Crystal	System	Theory	Remark	Result
amorphous 1:3:2 indium-gallium-zinc oxide	O atom (bonded to 2 In and 2 Zn; 3.68 Å from the defect) at interstitial H (charge +1; as a hydroxyl; nearest metals Ga at 2.5 Å, Zn at 2.6 Å, Zn at 2.6 Å, Zn at 2.7 Å and Zn at 2.7 Å)	HSE06 on r2SCAN geometries	such values missed their lab check; a learned potential made the glass	¹⁷O NMR quadrupolar coupling parameter C_Q 2.56 MHz
individual Hf atom on a free-standing 1H-MoS2 membrane with a defect cut from its upper face by removing one Mo and three S atoms bonded to it	-	r2SCAN+rVV10	not checked against measurements; the atom falls into the opening, which then holds it; a hop in from further out wasn't calculated; leaving the opening costs more	through-layer migration barrier for an atom landing on the upper face, relative to its landing site 0.00 eV; crossing barrier from the lower face to the upper face, with the landed adatom as initial state 0.00 eV
reaction [Ru(NH3)(H2O)5]²⁺ ⇌ [Ru(NH3)(OH)(H2O)4]⁺ + H⁺ in aqueous solution	-	r2SCAN-D4/SMD//B3LYP-D4 with 12 explicit outer waters	the same calculation in ωB97M-V/SMD missed its lab check; the method's mean absolute error on like measurements is 2.6 log units	acid dissociation exponent at 25 °C 6.0
amorphous Si3N4 with 4.3 NH2 and 4.3 NH per nm², carrying the product of Mo(CO)6 → Mo(CO)5* + CO	reaction Mo(CO)5* + H2 → Mo(CO)5(H2) (which leaves the surface), 1.16 nm² cell, gas at 10 Pa	transition-state theory on HSE06-D3(BJ)//r2SCAN+rVV10	not checked against measurements; its edge-sharing tetrahedra may be unusually reactive; one patch of a glass that a learned potential made; the slab has a lower form	common logarithm of the net per-site reaction rate in s⁻¹ at 150 °C, competition from other reactions ignored -7.7; common logarithm of the net per-site reaction rate in s⁻¹ at 250 °C, competition from other reactions ignored -5.5; common logarithm of the net per-site reaction rate in s⁻¹ at 350 °C, competition from other reactions ignored -4.0; common logarithm of the net per-site reaction rate in s⁻¹ at 450 °C, competition from other reactions ignored -2.9